DFT results

- ordered GaP0.2As0.4Sb0.4(11-20) surface (No. 160), 8.2 Å thick: DFT (LDA) ionization energy 4.95 eV
- NiFe, (101) film, about 10 Å thick: DFT (LDA) magnetization M 1.57 μB per atom
- Ti3O (No. 163), neutral B_i, 48-atom supercell, Ti-rich conditions: PET-OMAD-S+D3(BJ) (machine-learned potential) defect formation enthalpy ΔH_f -0.65 eV
- ordered Sn0.2Si0.8C (No. 156), Al_Si (site 1 of 4), sublattice concentration 1/16: PET-MAD-S 1.6 (machine-learned potential) energy of substitution 0.86 eV